rev-vdW-DF2//r2SCAN+rVV10 predicts that the reaction OH* + MeSO3H → O3SMe* + H2O (surface group's replacement) on hydroxylated α-cristobalite SiO2(101) with 4.9 single silanols per nm² (1.63 nm² cell) (remark: not checked against measurements) has an adsorption energy before reaction (negative if bound) of -0.93 eV, a ΔE_rxn from the separated reactants to the separated products of -0.23 eV, a reaction energy ΔE, separated reactants → separated products, at the most favorable site found of -0.28 eV, a reaction energy from separated reactants to adsorbed products, before desorption of -0.72 eV and a ΔE_des of the gaseous product of 0.49 eV.
rev-vdW-DF2//r2SCAN+rVV10 gives the etch step (*Si)GeHCl2 + HCl(g) → *SiH + GeHCl3(g) (HCl breaking the last Ge-Si back bond) on slab of Si(111) whose top-layer atoms are each capped with one H (1.15 nm² cell) (remark: not checked against measurements) a reactant adsorption energy (negative if bound) of -0.25 eV, a ΔE (separated reactants → separated products) of 0.04 eV, a reaction energy from separated reactants to adsorbed products of -0.25 eV and an E_des of the gaseous product of 0.29 eV.
ωB97M-V//r2SCAN+rVV10 gives the reaction Hf-N-H* + BCl3 → Hf-N-BCl2* + HCl (next cycle's ligand exchange; following N-H* + HfCl4 → N-HfCl3* + HCl and then N-HfCl3* + NH3 → N-HfCl2(NH2)* + HCl and then N-HfCl2(NH2)* + NH3 → N-HfCl(NH2)2* + HCl and then N-HfCl(NH2)2* + NH3 → N-Hf(NH2)3* + HCl; the grafted Hf is bonded to one N and two NH2 of the surface) on β-Si3N4(0001), surface coverage 6.0 NH2 nm⁻² and 6.0 NH nm⁻² (1.50 nm² cell) (remark: not checked against measurements) an adsorption energy before reaction (negative if bound) of -2.52 eV, a ΔE_rxn from the separated reactants to the separated products of -1.78 eV, a reaction energy from separated reactants to adsorbed products, before desorption of -2.27 eV and a ΔE_des of the gaseous product of 0.49 eV.
rev-vdW-DF2//r2SCAN+rVV10 gives the reaction SiHCl(g) → SiHCl* (addition to dangling bonds; the Si atom bridges the two sites) at two neighbouring top atoms (bare C and bare C) on otherwise H-passivated 4H-SiC(000-1) (0.98 nm² cell) (remark: not checked against measurements; one of the step's bonds has already formed) an adsorption energy before reaction (negative if bound) of -2.96 eV.
RPBE//r2SCAN+rVV10 gives the ligand transfer F* + AlCl(CH3)2 → CH3* + AlFCl(CH3), which hands CH3 to the added Hf atom (originally bonded to 6 F) on HfF4(100) plus one HfF4 unit (1.52 nm² cell) (remark: not checked against measurements) an adsorption energy before reaction (negative if bound) of -0.13 eV, a ΔE_rxn (separated reactants → separated products) of 0.45 eV, a reaction energy from the separated reactants to the adsorbed products, before desorption of -0.21 eV and an energy change on desorption of the gaseous product of 0.67 eV.
HSE06-D3(BJ)//r2SCAN+rVV10 gives the etch step (*Ge)2(*GeH)GeH + HCl(g) → (*Ge)2(*GeH)GeCl + H2(g) (HCl replacing H) on germanium (100) surface in the 2×1 reconstruction with one hydrogen atom at each end of every dimer (1.28 nm² cell) (remark: not checked against measurements) a reactant adsorption energy (negative if bound) of -0.25 eV, a ΔE (separated reactants → separated products) of -0.66 eV, a reaction energy from separated reactants to adsorbed products of -0.73 eV and an E_des of the gaseous product of 0.07 eV.
RPBE//r2SCAN+rVV10 gives the reaction H2(g) + CH3* → H* + CH4(g) (exchange with a surface group; the molecule's H atom bonds to the surface group's C atom, and the rest of the molecule stays on the surface) at a surface In atom on otherwise clean InP(001) with the (2×4) mixed-dimer reconstruction (a neighbouring P bears H, 2.77 nm² cell) (remark: not checked against measurements) an adsorption energy before reaction (negative if bound) of 0.02 eV, a ΔE_rxn from the separated reactants to the separated products of -0.51 eV, a reaction energy from separated reactants to adsorbed products, before desorption of -0.45 eV and a ΔE_des of the gaseous product of -0.07 eV.
r2SCAN+rVV10 predicts that the reaction Si2H6(g) → SiH3* + SiH3* (dissociative adsorption) at two bonded surface atoms (bare Ge and bare Ge) on otherwise H-covered Si(110) (1.25 nm² cell) (remark: not checked against measurements) has an adsorption energy before reaction (negative if bound) of -0.41 eV and a reaction energy from separated reactants to product of -2.08 eV.
RPBE//r2SCAN+rVV10 predicts that the reaction MoF6 → MoF5* + F* (dissociative adsorption) on bare Rh(111) (0.99 nm² cell) (remark: not checked against measurements; its electronic state is in doubt; r2SCAN+rVV10's magnetism here may be an artefact) has an adsorption energy before reaction (negative if bound) of 0.03 eV, a reaction energy from separated reactants to product of 1.09 eV and an energy of reaction from isolated reactants to product, at the best site identified of 1.00 eV.
rev-vdW-DF2//r2SCAN+rVV10 gives the reaction NH3(g) → NH2* + H* (dissociative adsorption; NH2 goes to the Al atom and H to the N atom) at two top atoms that surface each other across a trough (bare Al and bare N) on unpassivated clean AlN(10-10) surface (1.23 nm² cell) (remark: not checked against measurements) an adsorption energy before reaction (negative if bound) of -1.82 eV and a reaction energy from separated reactants to product of -1.93 eV.
ωB97M-V//r2SCAN+rVV10 predicts that the reaction O-H* + AlBr3 → O-AlBr2* + HBr (first ligand exchange) on hydroxylated alpha-Al2O3 (0001) surface with 15.3 bridging OH groups per square nanometre (1.37 nm² cell) (remark: not checked against measurements) has an adsorption energy before reaction (negative if bound) of -3.00 eV, a ΔE_rxn from the separated reactants to the separated products of -1.63 eV, a reaction energy ΔE, separated reactants → separated products, at the most favorable site found of -1.71 eV, a reaction energy from separated reactants to adsorbed products, before desorption of -2.12 eV and a ΔE_des of the gaseous product of 0.48 eV.
r2SCAN+rVV10 gives the reaction O-H* + HfCl4 → O-HfCl3* + HCl (first ligand exchange) on hydroxylated β-Ga2O3(010), with 5.8 terminal OH and 5.8 bridging OH per nm² (1.37 nm² cell) (remark: not checked against measurements) an adsorption energy before reaction (negative if bound) of -2.58 eV, a ΔE_rxn from the separated reactants to the separated products of -0.76 eV, a reaction energy ΔE, separated reactants → separated products, at the most favorable site found of -2.04 eV, a reaction energy from separated reactants to adsorbed products, before desorption of -0.98 eV and a ΔE_des of the gaseous product of 0.22 eV.